{"compound": "Hf3VS8", "space_group": "C2/m", "method": "r2SCAN+rVV10", "number of electrons in occupied 5d states per Hf atom": 2.6, "number of electrons in occupied 3d states per V atom": 3.6, "DOS-weighted average of E − EF over occupied V 3d states [eV]": -2.45, "number of electrons in occupied 3p states per S atom": 4.5, "DOS-weighted average of E − EF over occupied S 3p states [eV]": -2.67}
{"compound": "Al3 Ca2 F1 O6", "space_group": "P-1, triclinic", "method": "r²SCAN", "energy spacing of the two uppermost valence bands [eV]": 0.00}
{"compound": "CeCl3·7H2O", "space_group": "P-1, triclinic", "method": "r2SCAN+rVV10", "energy separation between the spin-up and spin-down valence band maxima [eV]": 3.05, "CBM offset between the two spin channels [eV]": 0.87}
{"compound": "Al1 Nb14 Sn1", "space_group": "P4/mmm, tetragonal", "method": "r²SCAN", "imaginary part of the dielectric constant due to interband transitions at 0.5 eV": 81, "imaginary part of the dielectric constant due to interband transitions at 0.75 eV": 52, "imaginary part of the dielectric constant due to interband transitions at 1 eV": 54, "imaginary part of the dielectric constant due to interband transitions at 1.25 eV": 50, "imaginary part of the dielectric constant due to interband transitions at 1.5 eV": 37, "imaginary part of the dielectric constant due to interband transitions at 2 eV": 24}
{"compound": "Pt4 Ru2 W1", "space_group": "C2/m, monoclinic", "method": "r²SCAN", "Ru–Pt nearest-neighbor distance [angstrom]": 2.65, "W–Ru nearest-neighbor distance [angstrom]": 2.71, "shortest Pt–Pt bond length [angstrom]": 2.72}
{"compound": "CdSn2F6·6H2O", "space_group": "P-1, triclinic", "method": "HSE06", "computed minimum direct band gap [eV]": 5.33, "computed band gap with SOC [eV]": 5.30, "computed min. direct gap (incl. SOC) [eV]": 5.32}
{"compound": "Al2 O3", "space_group": "P1, triclinic", "method": "r²SCAN", "me* at 15° from a [m0]": 0.45, "me* at 13° from the (010) plane normal [m0]": 0.46, "electron effective mass at 9° from c* [m0]": 0.51}
{"compound": "Na2AcNpO6", "space_group": "P21/c", "method": "r2SCAN shifted to the HSE06 gap with spin–orbit coupling", "refractive index extrapolated to infinite wavelength": 2.01, "electronic dielectric constant": 4.03, "real refractive index (589 nm)": 2.08, "birefringence Δn at long wavelengths": 0.013, "birefringence at 589 nm": 0.013, "direct-transition absorption onset at α = 1 × 10⁴ cm⁻¹ [eV]": 2.78}